Within r2SCAN+D4, SbF3 (R-3) is found to have a ρ of 4.38 g/cc and an energy above the lowest-energy combination of other phases of 36 meV per atom. When SbF3 (orthorhombic, Ama2) is measured, the density is 4.379 g/cm³ (294 K).